## As substituting for one Al atom at a depth of 5.8 Å in Al-terminated RuAl(100)
rev-vdW-DF2 results
remark: this method missed its lab check on pure metals
reaction energy of As-for-Al substitution by AsH₃ gas, with 3/2 H₂(g) and solid Al as by-products: -0.20 eV

## free-standing (001) slab of polar orthorhombic (Pca21) Hf₀.₅Zr₀.₅O₂ with 6 cation layers, after uptake of 2 HCl on each of the two surfaces of a 26 Å² cell, polar axis [001], Hf and Zr occupying alternate planes, face polarity assigned from the original cut
r2SCAN+rVV10 results
remark: not checked against measurements; the film left that phase as it relaxed, and what it became depends on the search
mean nearest-neighbor cation–anion distance in cation layer 1 from the polarization's positive face: 2.219 angstrom
mean nearest-neighbor cation–anion distance in cation layer 2 from the polarization's positive face: 2.140 angstrom
mean nearest-neighbor cation–anion distance in cation layer 3 from the polarization's positive face: 2.140 angstrom
mean nearest-neighbor cation–anion distance in cation layer 4 from the polarization's positive face: 2.140 angstrom
mean nearest-neighbor cation–anion distance in cation layer 5 from the polarization's positive face: 2.140 angstrom
mean nearest-neighbor cation–anion distance in cation layer 6 from the polarization's positive face: 2.219 angstrom

## bare, unpassivated amorphous InGaZnO₄, P atom (bonded to 3 H, and to Zn of the surface) of intact adsorbed PH3, surface coverage 0.86 nm⁻²
HSE06 ΔSCF on r2SCAN+rVV10 geometries results
remark: not checked against measurements; one small patch, and a learned potential made the glass
shift in P 2p3/2 core ionisation energy relative to phosphorus attached to 3 H in PH₃ gas: 1.01 eV

## alpha-quartz SiO₂, C atom occupying a Si lattice site, charge -1, spin 1/2, about C1 symmetry, nucleus: C with 3 O at 1.33 to 1.36 Å, part of the defect and with the most spin
PBEsol on HSE06 geometries results
remark: this charge is never the stable one
isotropic HFCC for ¹³C: 374 MHz
dipolar ¹³C hyperfine coupling constant T (A∥ = a_iso + 2T): 65.6 MHz
spin density integrated over the atom's Voronoi cell: 0.620 electrons

## elementary step SiF(CH₃)₂* + * → SiFCH₃* + CH₃* on Mo(110)
rev-vdW-DF2 results
remark: this method missed its lab check
activation energy from the adsorbed reactant: 0.50 eV

## 4H-SiC, S atom occupying a C lattice site, 4H structure, h site of the C sublattice, 1 × 10^20 charge-neutral defects per cm³
HSE06 (partly with r2SCAN force constants) + T-matrix and Boltzmann transport results
remark: the same calculation in r2SCAN missed its lab check; from a small supercell, whose images affect the defect strongly
average inverse relaxation time for phonon-defect scattering at 2 THz (mass term only): 0.037 ns⁻¹
average inverse relaxation time for phonon-defect scattering at 3 THz (mass term only): 0.20 ns⁻¹
average inverse relaxation time for phonon-defect scattering at 4 THz (mass term only): 0.72 ns⁻¹
average inverse relaxation time for phonon-defect scattering at 6 THz (mass term only): 5.3 ns⁻¹
average inverse relaxation time for phonon-defect scattering at 8 THz (mass term only): 32 ns⁻¹
average inverse relaxation time for phonon-defect scattering at 12 THz (mass term only): 18 ns⁻¹

## nitrogen-on-oxygen substitutional defect in Ga₂O₃ (amorphous), on a threefold-coordinated O site with Ga neighbors at 1.79, 1.86 and 1.98 Å in the pristine host
HSE06 hybrid DFT results
remark: a learned potential made the glass; not checked against measurements, and a related check on crystals missed; the RPA puts such levels lower in energy; one site in one model
(+1/-1) thermodynamic transition level below the conduction band edge: 1.79 eV

## cubic Ta [Im3̄m, No. 229], O at an interstitial site, energetically preferred site, O with 6 neighboring Ta, referenced to O₂ gas
r2SCAN+rVV10 on rescaled r2SCAN geometries results
remark: the same calculation in r2SCAN missed its lab check on heats of solution
solution energy without ZPE correction: -4.29 eV
ΔE_sol (with r2SCAN ZPE correction): -4.26 eV

## N3≡Ga• dangling bond near the Al₂O₃/Al₀.₂₅Ga₀.₇₅N(0001) interface, 0.9 Å into the Al0.25Ga0.75N from interface 1, the Ga face, (0001), of Al0.25Ga0.75N against Al2O3, total charge 0, reaction: Ga• + HF → Ga-F + H
LC-ωPBE results
remark: one path at one site in one model; the released atom ends up bonded, not free; not checked against measurements
activation energy of the reverse reaction: 0.65 eV

## wurtzite-type AlN with lutetium substituted on 33.3% of the cation sites, (0001) film, equibiaxial strain 0%, one SQS realization (Al₃₂Lu₁₆N₄₈), single polarization domain
r2SCAN meta-GGA results
remark: not checked against measurements
elastic stiffness constant C11: 283 GPa
elastic stiffness constant C12: 136 GPa
elastic stiffness constant C13: 125 GPa
elastic stiffness constant C33: 229 GPa
elastic stiffness constant C44: 89 GPa

## adsorbate-free monoclinic HfO₂(001) surface, ordered monolayer of the phosphonic acid C8H19O3P (R-PO(OH)2 → RPO3H* + H*, R = octyl, H* on a surface anion), surface density 2.53 molecules per nm², 2 in each cell
optB88-vdW on rev-vdW-DF2 geometries results
remark: not checked against measurements; protons moved, so the layer isn't quite the equation's product; includes a rearrangement of the surface
energy of reaction per attached molecule starting from the unfunctionalised substrate and the gas (negative if downhill): -4.59 eV

## the reaction C2H4* → CH2CH* + H* on N-terminated ε-TaN(10-11)
optB88-vdW//rev-vdW-DF2 results
remark: the same calculation in rev-vdW-DF2 missed its lab check
activation energy from the adsorbed reactant: 0.74 eV
Ea,app (from the gas-phase reactant): -1.31 eV

## IrAl [Pm-3m], free-standing 1.91 nm thick (110) film, 9 atomic layers
RPBE on rescaled r2SCAN geometries results
Fermi-level DOS per atom: 0.253 states/(eV atom)

## the gas-phase reaction MoOF4 + Si(OOH)(OSiH3)3 → Mo(OOSi(OSiH3)3)(OH)F4, second reactant: a molecular model of a hydroperoxide; surface modeled: silica
r2SCAN-D4//ωB97X-D3(BJ) results
remark: not checked against measurements; another of the model's groups binds in the highest saddle, which may lie too low
298 K activation enthalpy for the singlet channel measured from the separated-reactant asymptote: 48.4 kJ mol⁻¹

## hexagonal Ru₂B₃ [P6₃/mmc, No. 194]
rev-vdW-DF2 results
remark: not checked against measurements
enthalpy of formation at 298 K (harmonic approximation): -0.334 eV per atom

## F-terminated bixbyite In₂O₃(111) (3.4 F nm⁻²), reaction In* + 3 F* + Hacac(g) → In vacancy + InF2(acac)(g) + HF(g) at a top In atom (originally bonded to 3 O and 3 F), 1.78 nm² supercell
HSE06-D3(BJ)//r2SCAN+rVV10 results
remark: r2SCAN+rVV10 missed its lab check on which materials etch
net reaction energy per atom removed: 5.22 eV